Task: estimate the rVV10 result for Ca3IrAl3Si2 [P-62m, #189].
Answer: bulk modulus 73 GPa

Task: estimate the r2SCAN result for Zn3CdHg2S6 [P1].
Answer: bulk modulus 68 GPa

Task: estimate the SevenNet-l3i5 (machine-learned potential) result for SrGaF5 [C2/c, #15].
Answer: bulk modulus 69 GPa

Task: estimate the PBEsol result for Y2Sc2CSb2 [I4/mmm, #139].
Answer: bulk modulus 87 GPa

Q: What does HSE06 give for IrIn2 [Fm-3m]?
A: The bulk modulus is 119 GPa.

Q: What does r2SCAN give for Sc3AlO [Pmmm, #47]?
A: The bulk modulus is 98 GPa.

Task: estimate the HSE06 result for Sc3GaO [Pmmm].
Answer: bulk modulus 100 GPa

Q: What does PBEsol give for LaZnGa3 [P21/m, #11]?
A: The bulk modulus is 75 GPa.

Task: estimate the PET-OMAD-S (machine-learned potential) result for ZnIn4P4S [R3m].
Answer: bulk modulus 64 GPa

Q: What does PET-OMat-S (machine-learned potential) give for Ca2Au2Al [C2/c, #15]?
A: The bulk modulus is 54 GPa.

Task: estimate the PET-OMat-S (machine-learned potential) result for Mn2CoBi3S6 [C2/m, #12].
Answer: bulk modulus 79 GPa

Task: estimate the EAM (force field) result for Co2Pd2Ni3 [R3m, #160].
Answer: bulk modulus 162 GPa

Q: What does SevenNet-0 (machine-learned potential) give for Ti3MoCo2Si2Ge [Pm, #6]?
A: The bulk modulus is 160 GPa.

Task: estimate the PBEsol result for TaWMo2 [P4/mmm, #123].
Answer: bulk modulus 274 GPa

Q: What does PBEsol give for RhPt4 [I4/m]?
A: The bulk modulus is 291 GPa.

Task: estimate the PET-OMAD-S (machine-learned potential) result for Hf3RuCu2 [P4/mmm, #123].
Answer: bulk modulus 142 GPa

Q: What does PET-OMat-S (machine-learned potential) give for TiNb3Si2 [Fmm2, #42]?
A: The bulk modulus is 170 GPa.

Q: What does MACE-MPA-0 (machine-learned potential) give for Fe2CoNi3 [Cmmm, #65]?
A: The bulk modulus is 192 GPa.

Task: estimate the PET-OMat-S (machine-learned potential) result for Hf3ZrRu4Co16 [P-43m, #215].
Answer: bulk modulus 193 GPa

Task: estimate the PBEsol result for Nb2IrRh [P4/mmm, #123].
Answer: bulk modulus 262 GPa

Q: What does PET-OMat-S (machine-learned potential) give for TaIr2 [I41/amd, #141]?
A: The bulk modulus is 290 GPa.

Q: What does SevenNet-l3i5 (machine-learned potential) give for LiMgLa2Au4Zn4 [C2/m, #12]?
A: The bulk modulus is 62 GPa.

Q: What does PET-MAD-S 1.6 (machine-learned potential) give for Sc8PdCu2 [C2/m, #12]?
A: The bulk modulus is 68 GPa.

Task: estimate the PET-OMat-S (machine-learned potential) result for In2SnSe3 [P21/m, #11].
Answer: bulk modulus 11 GPa